Formula & Symmetry & System & Functional & Remark & Result \\
\hline
CsCd4Bi3 & P4/mmm, no. 123 & - & PBEsol+D3(BJ) & doubtful: it relaxed to a cell whose proportions differ from the given one's by over 8% & density of states within about 0.2 eV of the Fermi energy 0.209 states/eV per atom \\
wurtzite AlN & P63mc, no. 186 & +4.5% [1-100]/[11-20] shear strain & r2SCAN & - & elastic strain energy 8.880 meV atom⁻¹; shear stress τ 6.073 GPa \\
Cs2Hg2Br2I3Cl & Pm & -1.6% uniaxial strain along [001] & SOGGA & doubtful: the result may have an error that comes from the set-up or the analysis & CBM effective mass 0.47 mₑ \\
Al4CO4 & Cmc21 & +0.5% uniaxial strain along [001] & r2SCAN+D4 & - & elastic strain energy 0.133 meV atom⁻¹; axial stress under uniaxial loading (tensile positive) 0.861 GPa \\
C4H9NO4Se & Pc, no. 7 & at a pressure of 1.5 GPa & rVV10 & - & directionally averaged hole effective mass (harmonic mean) 1.810 mₑ \\
KYIn2Cl6 & R3 & +4.5% shear strain between [1-100] and [0001] & DD-RSH-CAM & - & calculated lowest direct bandgap 5.901 eV \\
CoAgSn6 & R-3 & - & LDA & - & density of states within about 0.2 eV of the Fermi energy 0.494 states/eV per atom \\
KGeP & R3m, no. 160 & - & AFQMC & - & atomization energy per atom 3.142 eV per atom \\
Cs2Cu2ZrTe4 & P2, no. 3 & C222 configuration, 100% heteroatomic pairs & PBEsol & doubtful: it relaxed to a cell whose proportions differ from the given one's by over 8% & volume 32.3 Å^3/atom \\
SrLi2SiTe4 & I222, no. 23 & - & PBEsol & - & bulk modulus B 29 GPa \\
BiTaO4 & I41/amd, no. 141 & - & PET-MAD-S 1.6 (machine-learned potential) & - & second-order elastic constant C44 30.79 GPa; Poisson's ratio νH in the Hill approximation 0.356; longitudinal sound speed in the polycrystalline material 4.548 km/s; transverse sound velocity vt of the polycrystalline aggregate 2.148 km/s; elastic-constant Debye temperature TD 287.7 K \\
Ta2WVS8 & P3m1, no. 156 & - & OFR2 & doubtful: it includes the strain energy of another functional's geometry & formation enthalpy -1.07 eV per atom \\
Pb2ZnNSb & P21/m & - & PBEsol & - & volume 24.0 Å^3/atom \\
MgMnCoPt & P-42m, no. 111 & - & r2SCAN & - & volume 14.1 Å^3/atom \\
AlB5N6 & P3m1, no. 156 & biaxial ε∥ = -3.6%, (10-10) plane & PET-MAD-S 1.6 (machine-learned potential) & - & volume 6.2 Å^3/atom \\
TaFe & Pm-3m & spins parallel & WC & - & magnetic moment per atom 0.47 μB/atom \\